DFT results

Task: estimate the DD-PBE0 on HSE06 geometries result for lanthanum replacing hafnium complexed with yttrium replacing hafnium in o-HfO$_2$ in Pca2$_1$ (charge -1, spin 1/2, about C1 symmetry, nucleus: Y with 7 O at 2.14 to 2.40 Å, part of the defect, 2.23 Å from the atom with the most spin) (remark: this charge is never the stable one; the electron may be partly the host's own).
Answer: net spin on the atom (in its Voronoi cell) -0.006 electrons